Computed values

PtAu4 [I4/m], neutral Pt interstitial, 30-atom cell, Pt-rich by HSE (remark: doubtful: it includes the strain energy of another functional's geometry) => E_form 3.86 eV
orthorhombic Ba1 Ca1 Sb2 Zn1 [Cmc2_1, #36], neutral Sb monovacancy (8-fold site), 30-atom simulation cell, with respect to the elemental phases by r²SCAN => E_form 3.24 eV
monoclinic Ge5 Si2 [Cm, #8], neutral Si monovacancy (site 1 of 4), Ge-rich case, periodic cell with 42 atoms by DFT-LDA (remark: doubtful: it includes the strain energy of another functional's geometry) => E_form 2.87 eV
NaCdSb [P4/nmm], neutral Cd-on-Sb antisite, 24-atom cell, from the pure elements by r2SCAN+D3(BJ) (remark: doubtful: it includes the strain energy of another functional's geometry) => E_form 1.66 eV
tetragonal Ga1 Hf1 S1 [P4/nmm, #129], neutral S monovacancy, 48-atom simulation cell, with respect to the elemental phases by HSE (remark: doubtful: it includes the strain energy of another functional's geometry) => E_form 4.08 eV
monoclinic Ge1 In2 O6 Zn1 [C2/m, #12], neutral Ge on the In site, 40-atom simulation cell, with respect to the elemental phases by HSE (remark: doubtful: it includes the strain energy of another functional's geometry) => E_form 1.74 eV
tetragonal Ba1 Ga2 Ir1 Pt1 [P4/nmm, #129], neutral Pt on the Ir site, 30-atom simulation cell, with respect to the elemental phases by MACE-MPA-0 (machine-learned potential) => E_form -0.81 eV
Fe2Pt9Ag [P4/mmm], neutral Ag vacancy, 48-atom cell, from the pure elements by GGA-PBEsol => E_form 0.98 eV
rhombohedral Al4 C6 Ti3 [R-3m, #166], neutral Ti monovacancy (site 1 of 2), 52-atom simulation cell, with respect to the elemental phases by GGA-PBEsol => E_form 8.97 eV
orthorhombic Ca2 N3 Nb1 [Cmc2_1, #36], neutral Ca monovacancy, 36-atom simulation cell, with respect to the elemental phases by r2SCAN+rVV10 (remark: doubtful: it includes the strain energy of another functional's geometry) => E_form 7.20 eV
trigonal ordered Hf0.5Zr1.5SnN [P3m1, #156], neutral Zr on the Hf site, 32-atom simulation cell, with respect to the elemental phases by TPSS (remark: doubtful: it includes the strain energy of another functional's geometry) => E_form -0.22 eV
tetragonal Al3 Ir2 Rh1 [P4/mmm, #123], neutral Al on the Ir site, 24-atom simulation cell, with respect to the elemental phases by vdW-DF (remark: doubtful: it includes the strain energy of another functional's geometry) => E_form 2.67 eV
rhombohedral F6 Fr1 Ru1 [R-3m, #166], neutral Cu interstitial defect, 24-atom simulation cell, with respect to the elemental phases by r²SCAN => E_form 0.46 eV
monoclinic Mn1 Ni1 O6 Y2 [C2/m, #12], neutral Y monovacancy, 40-atom simulation cell, with respect to the elemental phases by GAM (remark: doubtful: it includes the strain energy of another functional's geometry) => E_form 8.59 eV
rhombohedral N7 Sc4 Y3 [R-3m, #166], neutral Y self-interstitial, 42-atom simulation cell, with respect to the elemental phases by GGA-PBEsol (remark: doubtful: it relaxed to a cell whose proportions differ from the given one's by over 8%) => E_form 5.51 eV
orthorhombic As3 Ga6 P2 Sb1 [Pmm2, #25], neutral P monovacancy, 24-atom simulation cell, with respect to the elemental phases by DFT-LDA (remark: doubtful: it includes the strain energy of another functional's geometry) => E_form 3.22 eV
NaSr2LaS4 [P2/m], neutral S vacancy (next to 2 La, 1 Na and 3 Sr), 32-atom cell, from the pure elements by MACE-MPA-0 (machine-learned potential) => E_form 4.54 eV
orthorhombic ordered Ta0.5Nb0.5WCo6 [Pmm2, #25], neutral Co monovacancy (site 2 of 8), 32-atom simulation cell, with respect to the elemental phases by PET-OMat-S (machine-learned potential) => E_form 2.00 eV
monoclinic Hf2 Ni4 Si4 Zr1 [C2/m, #12], neutral Si self-interstitial, 33-atom simulation cell, with respect to the elemental phases by SevenNet-0 (machine-learned potential) => E_form 1.42 eV
trigonal titanium aluminide (TiAl) [P3m1, #156], neutral Al monovacancy (site 2 of 5), Al-rich case, periodic cell with 40 atoms by PET-MAD-S 1.6 (machine-learned potential) => E_form 1.39 eV
tetragonal Bi2 In1 Sr1 [P4/mmm, #123], neutral Sr self-interstitial, 32-atom simulation cell, with respect to the elemental phases by PET-OMAD-S (machine-learned potential) => E_form -0.05 eV
cubic Ca1 H6 Ir1 Na1 [F-43m, #216], neutral Ir on the Na site, 72-atom simulation cell, with respect to the elemental phases by HSE (remark: doubtful: it includes the strain energy of another functional's geometry) => E_form 4.35 eV
trigonal Ge2 Mg1 Sr1 Zn2 [P-3m1, #164], neutral Ge self-interstitial, 24-atom simulation cell, with respect to the elemental phases by SOGGA (remark: doubtful) => E_form 1.94 eV
PdPt3S4 [P42/m], neutral Pt vacancy (site 1 of 2), 32-atom cell, from the pure elements by GGA-PBEsol => E_form 2.12 eV